Simulation summary

PBEsol run on diffusion of the interstitial F along the Σ7 (321)[-111] symmetric tilt grain boundary in CsCl-type RuAl (remark: not checked against measurements; some host atoms leave their sites in the lowest form) finished: E_segr vs the same defect in bulk RuAl (<0 = bound) = -2.20 eV
PBEsol on HSE06 geometries run on HfO2 in Pca2_1, #29, O-site vacancy next to Ti at the Hf position (V_O–Ti_Hf), charge -1, spin 1/2, on the O site with 4 Hf at a mean 2.18 Å, about C1 symmetry, nucleus: Ti with 6 O at 1.99 to 2.56 Å, part of the defect and with the most spin (remark: not checked against measurements; the electron may be partly the host's own) finished: nuclear quadrupole coupling constant CQ of ⁴⁷Ti = 28.3 MHz
LAK on r2SCAN geometries run on a-In–Ga–Zn–O with cation ratio In:Ga:Zn = 4:1:1, O atom (bonded to 1 In, 1 Ga and 2 Zn; 3.61 Å from the defect) at interstitial H (charge +1; as a hydroxyl; nearest metals Zn at 2.4 Å, Zn at 2.5 Å, In at 2.6 Å, Ga at 2.6 Å and Ga at 2.8 Å) (remark: such values missed their lab check; a learned potential made the glass) finished: ¹⁷O NMR quadrupolar coupling parameter C_Q = -2.75 MHz
rev-vdW-DF2 run on SiCl4* → SiCl3* + Cl* on Ni/Si-terminated NiSi(111) with 1.9 Me-amd per nm², 1.54 nm² cell, Me-amd: N,N'-dimethylacetamidinate (remark: this method missed its lab check on clean surfaces' barriers; the search may have missed a lower arrangement of the layer; the saddle is mainly another motion than the bond's breaking) finished: activation barrier relative to the adsorbed reactant = 0.61 eV, transition-state energy referenced to the vapor-phase reactant = 0.08 eV
r2SCAN on r2SCAN+rVV10 geometries run on α-cristobalite SiO2(101) surface with 4.9 single silanol groups per nm², surface O atom (bonded to H and Si, and to Zn of the adsorbate; donating an H bond to O; level with the adsorbate-free surface's top heavy atom) beside the adsorbed product of the step O-ZnMe* + O3 → O-Zn(OOOMe)* (earlier: ZnMe2 binds at O-H and loses Me as CH4), adsorbate coverage of 0.61 per nm² (remark: the product may have lower forms) finished: Bader atomic charge q(O) in the electronic ground state = -1.47 e, Bader atomic charge q(O) in the core-hole final state, hole charge counted = -0.93 e
DD-r2SCAN run on α-Al2O3 in R-3c, C on Al's site next to a vacancy of O, net spin 0 μB at charge +1 and 1 μB at charge 0, in a metastable form at charge 0 (remark: one charge is never the lowest (negative U)) finished: ΔQ in the one-dimensional configuration coordinate diagram (+1/0) = 1.49 amu^½ Å, maximum atomic displacement between charge states +1 and 0 = 0.16 Å
harmonic transition-state theory on optB88-vdW//rev-vdW-DF2 run on elementary step CH3CH2I* → CH3CHI* + H* on O-covered Ru(0001) with 9.8 preadsorbed O atoms per nm², supercell area of 1.02 nm² (remark: the same calculation in rev-vdW-DF2 missed its lab check on clean surfaces' barriers; the layer rearranges into a higher form than its reference, and a lower one may exist; any barrier to entering the layer is left out) finished: log10 of the reactive sticking probability at 300 °C, assuming no blocking by the layer = -5.2
PBE0-D3(BJ)/SMD//B3LYP-D4 with no outer waters run on aqueous conversion of [Ba(C2H6O7P2)(H2O)7] (tricapped trigonal prismatic, singlet, ligand bound by 2 phosphoryl O, protonated at alcohol O and phosphoryl O ×2) to [Ba(C2H6O7P2)(H2O)5] (dodecahedral, singlet, ligand bound by 1 alcohol OH and 2 phosphoryl O, protonated at coordinated alcohol O and phosphoryl O ×2), balanced by liquid water; ligand, in any protonation state: 1-hydroxyethane-1,1-diphosphonate (remark: not checked against measurements) finished: standard Gibbs free energy change at 25 °C = -14.0 kJ mol⁻¹
HSE06 run on HfO4Si in I4_1/amd, #141, Cu at the Hf position (Cu_Hf), charge +1, spin 2, about C1 symmetry, nucleus: O with 1 Si at 1.62 Å, 1 Cu at 2.06 Å and 1 Hf at 2.17 Å, 2.06 Å from the atom with the most spin (remark: a lower, rearranged state exists) finished: p-projected spin magnetization within the atom's PAW sphere = 0.150 electrons
HSEsol run on β-Ga2O3 in C2/m, Hf on Ga's site next to Mg on Ga's site, in its lowest form at each charge (remark: not checked against measurements) finished: lowest principal elastic dipole moment at charge 0 (positive sign: defect expands the lattice) = 11.4 eV, P2 (q = 0), elastic dipole tensor eigenvalue with P1 ≤ P2 ≤ P3 (positive for expansion) = 12.9 eV, highest principal component of the elastic dipole tensor, P_max (charge state 0, positive for expansion of the host) = 13.1 eV
HSE06 run on interstitial O near the interface of Al2SiO5 on GaN(0001), 5.4 Å into the GaN from interface 2, the N face, (000-1), of GaN against Al2SiO5, bonded to 4 Ga at charge +2, bonded to 3 Ga at charge -2 (remark: one site in one model; includes a wider rearrangement of the stack; the defect moves or rebonds away from this site; this method missed its lab check) finished: defect level above the GaN VBM for a change of charge from +1 to +2 with atoms frozen in the initial-state geometry = 0.50 eV, E_rel (q: +1 → +2, after the vertical transition) = 1.00 eV, ΔQ = (Σ mi ΔR_i²)^½ between charge states +2 and +1 = 2.7 amu^½ Å
HSE06+D3(BJ)//r2SCAN+rVV10 run on 6-atom Mg cluster on β-Si3N4(10-10) with 4.5 NH2 and 4.5 NH per nm², most stable cluster geometry obtained, surface reaction not included (remark: the same calculation in r2SCAN+rVV10 missed its lab check) finished: island binding energy per atom with respect to well-separated adatoms (> 0 if bound) = 0.37 eV, per-atom atomization energy of the supported cluster, to free atoms and the bare surface = 0.88 eV, ΔE of fission into supported clusters of size 4 and 2 = 0.60 eV
HSE06 run on O4SiZr in I4_1/amd, #141, La at the Zr position (La_Zr), charge 0, spin 1/2, about C1 symmetry, nucleus: O with 1 Si at 1.59 Å, 1 Zr at 2.13 Å and 1 La at 2.46 Å, 2.43 Å from the atom with the most spin (remark: the defect's images may have set the spin's place) finished: ¹⁷O HFC principal value Aii (lowest in magnitude) = 10.3 MHz, intermediate-magnitude principal value of the ¹⁷O hyperfine tensor = 10.5 MHz, largest-magnitude principal value of the ¹⁷O hyperfine tensor = -35.8 MHz, core spin-polarisation contribution to A_iso(¹⁷O) = 12.9 MHz
PBEsol on HSE06 geometries run on 4H-CSi, antisite C on the Si sublattice next to Al at the Si position (C_Si–Al_Si), 4H polytype, charge 0, spin 1/2, on the quasi-cubic site of Si and the quasi-cubic site of Si, about C1 symmetry, nucleus: Al with 4 C at 1.95 to 2.16 Å, part of the defect, 2.16 Å from the atom with the most spin (remark: the isotropic part lacks core polarization) finished: ²⁷Al isotropic hyperfine coupling constant = -13.2 MHz, b(²⁷Al) = (A∥ − A_iso)/2 = 7.00 MHz
r2SCAN+rVV10 on rescaled r2SCAN geometries run on Al3Ni2 in P-3m1, #164, interstitial S diffusion, host Ni pushed off its site and replaced by S in the relaxed initial state (remark: not checked against measurements; the lowest interstitial has a host atom off its site, which may take a high barrier to reach; in the undisturbed crystal it would dissolve less, bind to vacancies more strongly and perhaps move faster; reaching this path from the most stable site may cost more) finished: migration barrier for 3D diffusion without ZPE correction = 2.92 eV, Em for 3D diffusion (incl. r2SCAN ZPE) = 2.92 eV
r2SCAN ΔSCF on r2SCAN+rVV10 geometries run on pristine Cu(111), O atom (bonded to C and Si, and to Cu of the surface; one of 2 alike) of intact adsorbed SiMe(OMe)3, adsorbate coverage of 1.14 per nm² (remark: its lab check passed, but had no case like this; the hole is probably overscreened in this small cell) finished: O 1s core-level binding energy (CLBE, Fermi-level reference, aligned to one measured peak) = 532.94 eV